r²SCAN predicts that KBaAg₄ (#191) has an energy of formation of -0.10 eV per atom. GGA-PBE predicts that RbBeF₃ (#19) has an energy of formation of -3.14 eV per atom.